compound & system & theory & remark & trap energy E$_{T}$ − E$_{V}$ for the +1/0 transition, with respect to the a-InGa$_{3}$Zn$_{2}$O$_{8}$ valence band [eV] & depth of the (+1/0) defect level below the conduction band edge of amorphous InGa$_{3}$Zn$_{2}$O$_{8}$ [eV] & trap energy E$_{T}$ − E$_{V}$ for the +1/0 transition, with respect to the a-HfO$_{2}$ valence band [eV] & depth of the (+1/0) defect level below the conduction band edge of amorphous HfO$_{2}$ [eV] \\
\hline
near-interface Ga_Hf in an a-HfO$_{2}$/a-InGa$_{3}$Zn$_{2}$O$_{8}$ stack & a-HfO$_{2}$ side, 5.8 Å from interface 2, site with 7 O nearest neighbors & HSE06 & one site in one model; a metastable level; involves a charge at which the stack's own anions bond to each other; this method missed its lab check & 1.88 & 0.98 & 1.77 & 3.78 \\